Relaxed structures from a DFT study of these cases:
- interstitial I in TaN (P-6m2); I takes a site of N and pushes that atom out
- a neutral N vacancy in TaN (P-6m2)
- I trapped at a vacancy of N in TaN (P-6m2)
- a neutral Ta vacancy in TaN (P-6m2)
- I trapped at a vacancy of Ta in TaN (P-6m2)
- I migration by the interstitial mechanism in TaN (P-6m2); at rest I takes a site of N and pushes that atom out

They can include metastable forms, forms that only their symmetry keeps from distorting, and reference structures, such as a clean host or a free molecule. Many lattices were held, and may come from another functional. Learned potentials proposed many of the starting structures, and made any amorphous part.

A supercell (1 I, 64 N and 64 Ta atoms), relaxed in r2SCAN:
129
Lattice="0 0 -11.5559 5.8809 -10.1861 0 -5.8809 -10.1861 0" pbc="T T T"
Ta 4.309 -12.791 -11.553
N -0.052 -18.614 -10.097
N -1.468 -16.128 -10.101
N 1.465 -16.13 -10.106
N -2.913 -13.658 -10.096
N -0.004 -13.587 -10.105
N 2.91 -13.6 -10.082
I -4.361 -11.007 -10.085
N -1.421 -11.019 -10.115
N 1.458 -11.039 -10.109
N -2.901 -8.455 -10.115
N 0.01 -8.483 -10.112
N 2.909 -8.472 -10.107
N -1.479 -5.952 -10.109
N 1.47 -5.979 -10.107
N 4.281 -10.962 -10.009
N -0.001 -3.545 -10.009
Ta 1.467 -17.815 -8.664
Ta 0.001 -15.279 -8.662
Ta 2.929 -15.282 -8.659
Ta -1.462 -12.741 -8.663
Ta 1.462 -12.742 -8.659
Ta 4.398 -12.74 -8.658
Ta 0.026 -10.185 -8.664
Ta -1.456 -7.618 -8.664
Ta 1.463 -7.644 -8.661
Ta 4.386 -7.61 -8.655
Ta 2.954 -5.13 -8.655
Ta 2.886 -10.175 -8.644
Ta 5.698 -10.095 -8.555
Ta -0.017 -5.146 -8.643
Ta 1.458 -2.751 -8.554
Ta -2.764 -10.085 -8.522
N -0.015 -18.64 -7.192
N -1.469 -16.128 -7.213
N 1.467 -16.128 -7.225
N -2.917 -13.613 -7.192
N -0.001 -13.586 -7.225
N 2.937 -13.584 -7.221
N -1.426 -11.056 -7.187
N -4.415 -11.038 -7.153
N 1.462 -11.043 -7.208
N 4.37 -11.045 -7.185
N 0.006 -8.486 -7.21
N 2.927 -8.479 -7.204
N -2.936 -8.441 -7.187
N 1.472 -5.959 -7.204
N -1.481 -5.946 -7.208
N -0.028 -3.427 -7.185
Ta 1.468 -17.812 -5.773
Ta 0.001 -15.279 -5.779
Ta 2.938 -15.277 -5.776
Ta -1.459 -12.742 -5.772
Ta 1.471 -12.736 -5.776
Ta 4.401 -12.738 -5.762
Ta -2.939 -10.185 -5.76
Ta 0.008 -10.187 -5.773
Ta 2.931 -10.185 -5.768
Ta -1.468 -7.632 -5.773
Ta 1.47 -7.64 -5.775
Ta 4.405 -7.633 -5.77
Ta -0.004 -5.102 -5.768
Ta 2.943 -5.101 -5.77
Ta 1.47 -2.547 -5.753
Ta -0.001 0 -5.754
N 0 -18.66 -4.337
N -1.466 -16.126 -4.338
N 1.47 -16.121 -4.338
N -2.927 -13.589 -4.337
N 0.006 -13.586 -4.338
N 2.939 -13.583 -4.33
N -4.406 -11.033 -4.344
N -1.448 -11.047 -4.349
N 1.468 -11.043 -4.34
N 4.403 -11.038 -4.333
N -2.94 -8.463 -4.349
N 0.003 -8.487 -4.34
N 2.939 -8.482 -4.34
N -1.478 -5.941 -4.34
N 1.475 -5.948 -4.34
N -0.006 -3.402 -4.333
Ta -2.909 -10.168 -2.953
Ta -1.476 -17.812 -2.905
Ta 1.471 -17.804 -2.907
Ta -2.932 -15.29 -2.905
Ta 0.004 -15.277 -2.895
Ta 2.938 -15.277 -2.894
Ta -4.398 -12.729 -2.908
Ta -1.452 -12.742 -2.907
Ta 1.471 -12.736 -2.894
Ta -5.871 -10.177 -2.908
Ta 0.012 -10.184 -2.903
Ta 2.921 -10.173 -2.909
Ta -1.462 -7.63 -2.903
Ta 1.468 -7.64 -2.895
Ta 0.001 -5.116 -2.909
Ta -1.47 -2.546 -2.886
N -4.275 -10.956 -1.619
N -0.007 -18.607 -1.499
N -1.467 -16.127 -1.462
N -2.884 -13.623 -1.499
N 2.917 -13.595 -1.459
N -1.418 -11.045 -1.487
N 1.464 -11.035 -1.453
N 4.302 -10.965 -1.548
N 0.007 -8.485 -1.459
N 2.921 -8.474 -1.458
N -2.922 -8.439 -1.486
N 1.474 -5.967 -1.457
N -1.473 -5.947 -1.453
N 0.006 -3.525 -1.548
N 1.469 -16.123 -1.447
N 0.004 -13.586 -1.448
Ta -2.789 -10.098 -0.165
Ta 5.702 -9.971 -0.097
Ta 1.568 -2.81 -0.097
N 0.044 -1.673 -0.056
Ta 1.475 -17.799 -0.006
Ta 0.004 -15.277 -0.002
Ta 2.927 -15.292 0.001
Ta -1.444 -12.742 -0.006
Ta 1.451 -12.738 0.001
Ta 0.024 -10.182 -0.008
Ta 2.897 -10.177 -0.002
Ta -1.455 -7.62 -0.007
Ta 1.458 -7.647 -0.004
Ta 4.367 -7.588 -0.004
Ta 2.963 -5.158 -0.004
Ta -0.014 -5.135 -0.001

A supercell (1 I, 64 N and 64 Ta atoms), relaxed in r2SCAN:
129
Lattice="0 0 -11.5559 5.8809 -10.1861 0 -5.8809 -10.1861 0" pbc="T T T"
N -1.462 -11.015 -10.769
N -0.038 -18.65 -10.112
N -1.467 -16.138 -10.113
N 1.476 -16.128 -10.113
N -2.934 -13.646 -10.112
N -0.02 -13.571 -10.113
N 2.947 -13.582 -10.113
I -4.333 -11.028 -10.113
N 1.453 -11.031 -10.113
N 4.381 -11.018 -10.113
N -2.902 -8.474 -10.113
N 0.009 -8.498 -10.113
N 2.93 -8.482 -10.113
N 1.463 -5.966 -10.113
N -1.474 -5.939 -10.113
N -0.006 -3.452 -10.112
N -1.462 -11.014 -9.456
Ta 1.468 -17.807 -8.665
Ta 0.008 -15.286 -8.668
Ta 2.939 -15.276 -8.667
Ta 1.472 -12.735 -8.663
Ta 4.405 -12.739 -8.666
Ta 2.924 -10.185 -8.665
Ta -1.454 -7.617 -8.658
Ta 1.473 -7.638 -8.665
Ta 4.396 -7.621 -8.663
Ta -0.015 -5.127 -8.662
Ta 2.949 -5.139 -8.664
Ta -1.468 -12.8 -8.559
Ta 0.073 -10.156 -8.552
Ta 5.736 -10.105 -8.555
Ta 1.459 -2.751 -8.549
Ta -2.849 -10.068 -8.395
N -0.011 -18.642 -7.191
N -1.467 -16.136 -7.214
N 1.47 -16.124 -7.225
N -2.931 -13.633 -7.167
N 0.013 -13.6 -7.201
N 2.942 -13.583 -7.228
N 1.494 -11.042 -7.188
N 4.381 -11.045 -7.192
N 0.017 -8.463 -7.184
N 2.938 -8.486 -7.212
N 1.469 -5.957 -7.209
N -1.472 -5.938 -7.216
N -0.032 -3.428 -7.189
N -4.426 -11.037 -7.131
N -1.444 -11.043 -7.082
N -2.933 -8.398 -7.147
Ta 1.466 -17.805 -5.765
Ta 0.003 -15.283 -5.776
Ta 2.941 -15.274 -5.779
Ta 1.478 -12.739 -5.774
Ta 4.402 -12.74 -5.77
Ta 2.941 -10.186 -5.769
Ta 5.875 -10.186 -5.752
Ta -1.462 -7.619 -5.764
Ta 1.476 -7.637 -5.773
Ta 4.407 -7.636 -5.772
Ta -0.003 -5.1 -5.771
Ta 2.941 -5.11 -5.767
Ta 1.464 -2.554 -5.751
Ta -1.461 -12.748 -5.743
Ta -2.947 -10.179 -5.715
Ta 0.015 -10.182 -5.742
N -0.005 -18.664 -4.335
N -1.467 -16.132 -4.335
N 1.472 -16.12 -4.335
N -2.942 -13.601 -4.335
N 0.014 -13.595 -4.335
N 2.94 -13.585 -4.335
N -4.43 -11.045 -4.335
N -1.456 -11.045 -4.335
N 1.485 -11.044 -4.335
N 4.402 -11.043 -4.334
N -2.943 -8.455 -4.335
N 0.008 -8.475 -4.335
N 2.943 -8.489 -4.335
N -1.472 -5.934 -4.335
N 1.469 -5.946 -4.335
N -0.012 -3.405 -4.334
Ta -2.947 -10.179 -2.954
Ta 1.466 -17.805 -2.904
Ta 0.003 -15.283 -2.894
Ta 2.941 -15.274 -2.891
Ta -1.461 -12.749 -2.926
Ta 1.478 -12.739 -2.895
Ta 4.402 -12.74 -2.898
Ta 0.015 -10.182 -2.927
Ta 2.941 -10.186 -2.9
Ta 5.875 -10.186 -2.917
Ta -1.462 -7.619 -2.905
Ta 1.476 -7.637 -2.896
Ta 4.407 -7.636 -2.897
Ta -0.003 -5.1 -2.898
Ta 2.941 -5.109 -2.902
Ta 1.464 -2.554 -2.918
N -1.444 -11.044 -1.587
N -0.011 -18.641 -1.478
N -1.467 -16.136 -1.455
N -2.93 -13.633 -1.502
N 0.014 -13.601 -1.469
N -4.426 -11.037 -1.537
N 1.494 -11.042 -1.481
N 4.381 -11.044 -1.477
N 0.017 -8.463 -1.485
N 2.938 -8.486 -1.457
N -2.933 -8.397 -1.522
N 1.469 -5.957 -1.46
N -1.471 -5.937 -1.453
N -0.032 -3.428 -1.479
N 1.47 -16.124 -1.445
N 2.942 -13.582 -1.441
Ta -2.848 -10.068 -0.274
Ta -1.468 -12.8 -0.11
Ta 0.073 -10.156 -0.117
Ta 5.735 -10.105 -0.114
Ta 1.459 -2.751 -0.12
Ta 1.468 -17.807 -0.004
Ta 0.008 -15.286 -0.001
Ta 2.939 -15.275 -0.003
Ta 1.472 -12.735 -0.006
Ta 4.405 -12.739 -0.003
Ta 2.924 -10.185 -0.004
Ta -1.454 -7.616 -0.011
Ta 1.473 -7.638 -0.004
Ta 4.396 -7.621 -0.006
Ta -0.015 -5.127 -0.007
Ta 2.949 -5.139 -0.005

A supercell (1 I, 63 N and 64 Ta atoms), relaxed in r2SCAN:
128
Lattice="0 0 -11.5559 5.8809 -10.1861 0 -5.8809 -10.1861 0" pbc="T T T"
Ta -0.001 -20.363 -11.554
Ta -2.932 -15.285 -11.554
Ta 2.931 -15.285 -11.554
Ta -1.437 -12.729 -11.551
Ta 1.435 -12.729 -11.551
Ta -2.92 -10.16 -11.551
Ta -0.001 -10.187 -11.552
Ta 2.918 -10.16 -11.551
Ta -1.484 -7.672 -11.551
Ta 1.482 -7.672 -11.551
Ta -4.244 -12.638 -11.433
Ta 4.243 -12.638 -11.433
Ta -0.001 -5.285 -11.433
N -0.001 -18.675 -10.116
N -1.47 -16.13 -10.116
N 1.469 -16.13 -10.116
N -2.903 -13.591 -10.079
N -0.001 -13.585 -10.104
N 2.901 -13.591 -10.079
N -4.399 -10.999 -10.079
N -1.461 -11.031 -10.1
N 1.46 -11.031 -10.1
N 4.398 -10.999 -10.079
N -2.943 -8.488 -10.104
N -0.001 -8.501 -10.1
N 2.942 -8.488 -10.104
N -1.497 -5.972 -10.08
N 1.496 -5.972 -10.08
N -0.001 -3.397 -10.045
Ta -0.001 -20.361 -8.658
Ta 1.468 -17.826 -8.666
Ta -2.93 -15.286 -8.658
Ta -0.001 -15.282 -8.667
Ta 2.929 -15.286 -8.658
Ta -1.463 -12.733 -8.659
Ta 1.461 -12.733 -8.659
Ta -2.936 -10.181 -8.659
Ta -0.001 -10.187 -8.664
Ta 2.935 -10.181 -8.659
Ta -1.474 -7.648 -8.659
Ta 1.473 -7.648 -8.659
Ta 4.412 -7.64 -8.666
Ta 4.409 -12.734 -8.642
Ta -0.001 -5.095 -8.642
Ta 1.471 -2.547 -8.642
N -0.001 -18.672 -7.223
N -1.467 -16.132 -7.223
N 1.466 -16.132 -7.223
N -2.93 -13.588 -7.223
N -0.001 -13.586 -7.223
N 2.929 -13.588 -7.223
N -4.41 -11.024 -7.223
N -1.469 -11.035 -7.223
N 1.467 -11.035 -7.223
N 4.409 -11.025 -7.223
N -2.944 -8.488 -7.223
N -0.001 -8.492 -7.223
N 2.943 -8.488 -7.223
N -1.481 -5.95 -7.223
N 1.48 -5.95 -7.223
N -0.001 -3.396 -7.223
Ta -0.001 -20.361 -5.787
Ta 1.468 -17.826 -5.779
Ta -2.93 -15.286 -5.787
Ta -0.001 -15.282 -5.779
Ta 2.929 -15.286 -5.787
Ta -1.463 -12.733 -5.787
Ta 1.461 -12.733 -5.787
Ta -2.936 -10.181 -5.786
Ta -0.001 -10.187 -5.781
Ta 2.935 -10.181 -5.787
Ta -1.474 -7.648 -5.786
Ta 1.473 -7.648 -5.787
Ta 4.412 -7.64 -5.779
Ta -0.001 -5.095 -5.803
Ta -1.472 -2.547 -5.803
Ta 1.471 -2.547 -5.803
N -2.903 -13.591 -4.366
N 2.901 -13.591 -4.366
N -4.399 -10.999 -4.366
N 4.398 -10.999 -4.366
N -1.497 -5.972 -4.366
N 1.496 -5.972 -4.366
N -0.001 -3.397 -4.4
N -0.001 -18.675 -4.33
N -1.47 -16.13 -4.33
N 1.469 -16.13 -4.33
N -0.001 -13.585 -4.342
N -1.461 -11.03 -4.345
N 1.46 -11.03 -4.345
N -2.943 -8.488 -4.341
N -0.001 -8.501 -4.345
N 2.942 -8.488 -4.342
Ta -4.244 -12.638 -3.012
Ta 4.243 -12.638 -3.012
Ta -0.001 -5.285 -3.012
Ta -0.001 -20.364 -2.891
Ta -1.467 -17.824 -2.89
Ta 1.466 -17.824 -2.89
Ta -2.932 -15.285 -2.891
Ta -0.001 -15.285 -2.89
Ta 2.931 -15.285 -2.891
Ta -1.437 -12.729 -2.894
Ta 1.435 -12.729 -2.894
Ta -2.92 -10.16 -2.894
Ta -0.001 -10.187 -2.893
Ta 2.919 -10.16 -2.894
Ta -1.484 -7.672 -2.894
Ta 1.482 -7.672 -2.894
N -0.001 -18.678 -1.445
N -1.473 -16.128 -1.445
N 1.472 -16.128 -1.445
N -2.891 -13.558 -1.445
N -0.001 -13.587 -1.445
N 2.89 -13.558 -1.445
N -4.365 -11.006 -1.445
N -1.452 -11.025 -1.445
N 1.451 -11.025 -1.445
N 4.363 -11.006 -1.445
N -2.944 -8.487 -1.445
N -0.001 -8.511 -1.445
N 2.943 -8.487 -1.445
N -1.474 -5.998 -1.445
N 1.473 -5.998 -1.445
I 0 -3.395 -1.445
Ta -1.467 -17.824 0.001
Ta 1.466 -17.824 0.001
Ta -0.001 -15.285 0.001

A supercell (1 I, 64 N and 63 Ta atoms), relaxed in r2SCAN:
128
Lattice="0 0 -11.5559 5.8809 -10.1861 0 -5.8809 -10.1861 0" pbc="T T T"
N -1.477 -16.122 -10.115
N 1.474 -16.122 -10.115
N -2.938 -13.59 -10.115
N -0.001 -13.583 -10.112
N 2.935 -13.591 -10.115
N -1.462 -11.036 -10.114
N 1.46 -11.036 -10.114
N -2.944 -8.491 -10.12
N -0.001 -8.489 -10.113
N 2.941 -8.491 -10.121
N -1.471 -5.944 -10.113
N 1.468 -5.944 -10.113
N -0.001 -3.394 -10.121
N -0.002 -18.537 -9.98
N -4.289 -11.106 -9.979
N 4.286 -11.106 -9.98
Ta -1.474 -17.809 -8.652
Ta 1.471 -17.809 -8.653
Ta -0.001 -15.273 -8.664
Ta -4.398 -12.744 -8.652
Ta -1.465 -12.737 -8.664
Ta 1.463 -12.737 -8.664
Ta 4.395 -12.744 -8.652
Ta -2.924 -10.194 -8.652
Ta -0.001 -10.185 -8.665
Ta 2.922 -10.193 -8.652
Ta -1.468 -7.638 -8.667
Ta 1.465 -7.638 -8.667
Ta -2.94 -5.094 -8.665
Ta -0.001 -5.097 -8.667
Ta 2.937 -5.094 -8.665
Ta -0.001 -0.001 -8.672
N -0.001 -18.673 -7.218
N -1.473 -16.124 -7.218
N 1.47 -16.124 -7.218
N -2.938 -13.586 -7.218
N -0.001 -13.583 -7.221
N 2.936 -13.586 -7.218
N -4.409 -11.037 -7.218
N -1.467 -11.037 -7.217
N 1.464 -11.037 -7.217
N 4.407 -11.037 -7.218
N -2.937 -8.487 -7.217
N -0.001 -8.488 -7.223
N 2.934 -8.487 -7.217
N -1.47 -5.944 -7.223
N 1.468 -5.943 -7.223
N -0.001 -3.402 -7.217
Ta -0.001 -15.278 -5.778
Ta 2.939 -15.279 -5.778
Ta -1.47 -12.734 -5.778
Ta 1.468 -12.734 -5.778
Ta -2.939 -10.184 -5.778
Ta -0.001 -10.187 -5.778
Ta 2.936 -10.184 -5.778
Ta 5.88 -10.186 -5.778
Ta -4.409 -7.638 -5.778
Ta -1.47 -7.639 -5.778
Ta 1.468 -7.639 -5.778
Ta 4.406 -7.638 -5.778
Ta -0.001 -5.095 -5.778
Ta 2.939 -5.093 -5.778
Ta -1.471 -2.55 -5.778
Ta 1.469 -2.55 -5.778
N -0.001 -18.672 -4.338
N -1.473 -16.124 -4.338
N 1.47 -16.124 -4.338
N -2.938 -13.586 -4.338
N -0.001 -13.583 -4.335
N 2.936 -13.586 -4.338
N -4.409 -11.038 -4.338
N -1.466 -11.037 -4.339
N 1.464 -11.037 -4.338
N 4.406 -11.038 -4.338
N -2.937 -8.487 -4.339
N -0.001 -8.488 -4.333
N 2.934 -8.487 -4.339
N -1.47 -5.944 -4.333
N 1.468 -5.943 -4.333
N -0.001 -3.402 -4.339
Ta -1.474 -17.809 -2.903
Ta 1.471 -17.809 -2.903
Ta -0.001 -15.273 -2.892
Ta -4.398 -12.744 -2.904
Ta -1.465 -12.737 -2.892
Ta 1.462 -12.737 -2.892
Ta 4.395 -12.744 -2.904
Ta -2.925 -10.194 -2.904
Ta -0.001 -10.185 -2.891
Ta 2.922 -10.193 -2.904
Ta -1.468 -7.638 -2.889
Ta 1.465 -7.638 -2.889
Ta -2.94 -5.094 -2.89
Ta -0.001 -5.097 -2.889
Ta 2.937 -5.094 -2.89
Ta -0.001 -0.001 -2.885
N -0.002 -18.537 -1.575
N -4.289 -11.106 -1.577
N 4.286 -11.106 -1.576
N -1.477 -16.122 -1.441
N 1.474 -16.122 -1.441
N -2.938 -13.59 -1.441
N -0.001 -13.583 -1.444
N 2.935 -13.591 -1.441
N -1.463 -11.036 -1.442
N 1.46 -11.036 -1.442
N -2.944 -8.491 -1.436
N -0.001 -8.489 -1.443
N 2.941 -8.491 -1.435
N -1.47 -5.944 -1.443
N 1.468 -5.944 -1.442
N -0.001 -3.394 -1.435
Ta -1.471 -17.797 0
Ta 1.468 -17.798 0
Ta -0.001 -15.275 0
Ta -4.386 -12.746 0
Ta -1.467 -12.736 0
Ta 1.464 -12.736 0
Ta 4.384 -12.746 0
Ta -2.917 -10.202 0
Ta -0.001 -10.186 0
Ta 2.913 -10.202 0
Ta -1.474 -7.642 0
Ta 1.472 -7.642 0
Ta -2.942 -5.094 0
Ta -0.001 -5.09 0
Ta 2.939 -5.094 0
I -0.003 -0.005 0.001
